Tetrakis(tert-butoxo)hafnium adsorbed on a full inhibitor layer of butanethiol (bound by BuSH → C4H9S* + ½ H2; 5.7 per nm²) on bare Ru(0001) slab (at a gas pressure of 10 Pa, in a 1.57 nm² simulation cell) was studied in transition-state theory on optB88-vdW//r2SCAN+rVV10 (remark: not checked against measurements; with estimated vibrations), where its common logarithm of the fraction of sites occupied by the intact molecule at equilibrium at 250 °C, disregarding reactions equals -7.5.
Methylsilane adsorbed on Si(100)-(2×1) with H-Si-Si-H surface dimers (one H per dimer atom) (at a gas pressure of 10 Pa, in a 1.18 nm² simulation cell) was studied in transition-state theory on r2SCAN+rVV10 (remark: not checked against measurements), where its common logarithm of the fraction of sites occupied by the intact molecule at equilibrium at 250 °C, disregarding reactions equals -9.2.
Within transition-state theory on r2SCAN+rVV10, tetrakis(dimethylamido)hafnium adsorbed on a full inhibitor layer of trimethoxy(phenyl)silane (bound by SiPh(OMe)3 + H* → SiC8H11O2* + CH4O; 2.1 per nm²) on amorphous SiO2 with 4.1 OH/nm² (at a gas pressure of 10 Pa, in a 1.45 nm² simulation cell) (remark: not checked against measurements; one patch of a glass that a learned potential made; the slab has a lower form; with estimated vibrations) is found to have a common logarithm of the fraction of sites occupied by the intact molecule at equilibrium at 250 °C, disregarding reactions of -7.7.
(cyclopentadienyl)tris(dimethylamido)hafnium adsorbed on a full inhibitor layer of 2,2,6,6-tetramethyl-3,5-heptanedione (enol) (bound by Hthd → C11H19O2* + ½ H2; 1.3 per nm²) on bare W(110) slab (at a gas pressure of 10 Pa, in a 1.48 nm² simulation cell) was studied in transition-state theory on optB88-vdW//r2SCAN+rVV10 (remark: not checked against measurements; with estimated vibrations), where its common logarithm of the fraction of sites occupied by the intact molecule at equilibrium at 250 °C, disregarding reactions equals -7.2.
MoCl5 adsorbed on a full inhibitor layer of trimethylamine (bound by NMe3 → C3H8N* + ½ H2; 3.3 per nm²) on bare Mo(110) (1.54 nm² cell, gas at 10 Pa) was studied in transition-state theory on optB88-vdW//r2SCAN+rVV10 (remark: not checked against measurements; the inhibitors move aside, over an unknown barrier; with estimated vibrations), where its common logarithm of the fraction of sites occupied by the intact molecule at equilibrium at 400 °C, disregarding reactions equals 0.0.
Within transition-state theory on HSE06-D3(BJ)//r2SCAN+rVV10, methoxo(methyl)bis(methylcyclopentadienyl)hafnium adsorbed on a full inhibitor layer of bis(dimethylamino)dimethylsilane (bound by SiMe2(NMe2)2 + H* → SiC4H12N* + C2H7N; 1.7 per nm²) on amorphous HfO2 with 6.7 OH/nm² (at a gas pressure of 10 Pa, in a 1.19 nm² simulation cell) (remark: not checked against measurements; one patch of a glass that a learned potential made; with estimated vibrations) is found to have a common logarithm of the fraction of sites occupied by the intact molecule at equilibrium at 250 °C, disregarding reactions of -7.7.
Within transition-state theory on r2SCAN+rVV10, bis(ethylcyclopentadienyl)ruthenium adsorbed on a full inhibitor layer of butylamine (bound by BuNH2 → C4H10N* + ½ H2; 5.6 per nm²), less one molecule per cell, on bare TiN(100) (1.78 nm² cell, gas at 10 Pa) (remark: not checked against measurements; with estimated vibrations) is found to have a common logarithm of the fraction of sites occupied by the intact molecule at equilibrium at 250 °C, disregarding reactions of -6.5.
Within transition-state theory on optB88-vdW//r2SCAN+rVV10, (cyclopentadienyl)tris(dimethylamido)hafnium adsorbed on a full inhibitor layer of butyltrihydroxysilane (bound by Si(nBu)(OH)3 + NH2* → SiC4H11O3* + NH3; 3.4 per nm²) on a-Si3N4 with 4.3 NH2/nm² and 4.3 NH/nm² (at a gas pressure of 10 Pa, in a 1.16 nm² simulation cell) (remark: not checked against measurements; one patch of a glass that a learned potential made; the slab has a lower form; with estimated vibrations) is found to have a common logarithm of the fraction of sites occupied by the intact molecule at equilibrium at 250 °C, disregarding reactions of -6.1.
Within transition-state theory on ωB97M-V//r2SCAN+rVV10, bis(ethylcyclopentadienyl)ruthenium adsorbed on a full inhibitor layer of ethanol (bound by EtOH + OH* → C2H5O* + H2O; 5.4 per nm²) on amorphous Al2O3 with 7.2 OH/nm² (at a gas pressure of 10 Pa, in a 1.11 nm² simulation cell) (remark: not checked against measurements; one patch of a glass that a learned potential made; the slab has a lower form; with estimated vibrations) is found to have a common logarithm of the fraction of sites occupied by the intact molecule at equilibrium at 250 °C, disregarding reactions of -6.5.
Dicarbonyl(methylcyclopentadienyl)(nitrosyl)molybdenum adsorbed on hydroxylated monoclinic ZrO2(-111), with 4.5 bridging OH per nm² (1.33 nm² cell, gas at 10 Pa) was studied in transition-state theory on optB88-vdW//r2SCAN+rVV10 (remark: not checked against measurements), where its common logarithm of the fraction of sites occupied by the intact molecule at equilibrium at 250 °C, disregarding reactions equals -5.5.
Within transition-state theory on r2SCAN+rVV10, tetrakis(dimethylamido)hafnium adsorbed on a full inhibitor layer of acetic acid (bound by AcOH + OH* → C2H3O2* + H2O; 3.8 per nm²) on disordered RuO2 layer on Ru(0001), with 3.8 OH per nm² (a model of ruthenium's native oxide) (at a gas pressure of 10 Pa, in a 1.57 nm² simulation cell) (remark: not checked against measurements; one patch of a glass that a learned potential made; with estimated vibrations) is found to have a common logarithm of the fraction of sites occupied by the intact molecule at equilibrium at 250 °C, disregarding reactions of -5.3.
Dimethylbis(methylcyclopentadienyl)hafnium adsorbed on amorphous Ta2O5 with 4.7 OH per nm² (1.27 nm² cell, gas at 10 Pa) was studied in transition-state theory on ωB97M-V//r2SCAN+rVV10 (remark: not checked against measurements; one patch of a glass that a learned potential made; the slab has a lower form), where its common logarithm of the fraction of sites occupied by the intact molecule at equilibrium at 250 °C, disregarding reactions equals -0.8.